{"formula": "Ca₂PtAu", "sg": "Amm2", "xc": "r2SCAN meta-GGA", "density [g/cm³]": 8.20, "cohesive energy [eV/atom]": 4.24, "states at Fermi level [per eV per atom]": 0.34}
{"formula": "SrAu₂O₄", "sg": "I4₁/a", "xc": "DFT (PBE)", "density [g/cm³]": 8.91, "energy above competing phases [meV/atom]": -207, "cohesive energy [eV/atom]": 3.99}
{"formula": "ScAlAc2O6", "sg": "Fm-3m", "xc": "DFT (PBE)", "density [g/cm³]": 8.10, "energy above competing phases [meV/atom]": 30, "cohesive energy [eV/atom]": 6.72}
{"formula": "Cs₂FeTiO₄", "sg": "I4̄", "xc": "DFT (PBE)", "density [g/cm³]": 4.67, "cohesive energy [eV/atom]": 5.01}